{"formula": "rubidium beryllium borate fluoride (RbBe2(BO3)F2)", "sg": "R32", "xc": "DFT (r2SCAN)", "high-frequency dielectric constant": 2.16, "frequency of the lowest Γ-point optical mode [cm^-1]": 76, "highest zone-centre vibrational frequency including the LO shift [cm^-1]": 1398}